Calculated properties

With r2SCAN meta-GGA, we obtain for the point defect Na(K)[0] (20-fold site) in trigonal K₃NaP₂O₆F₂ [P3̄m1] (28-atom supercell) a mean radial shift ⟨Δr⟩ of the defect's first neighbours (negative if inward) of -0.038 Å and a largest atomic shift in the host crystal of 0.675 Å.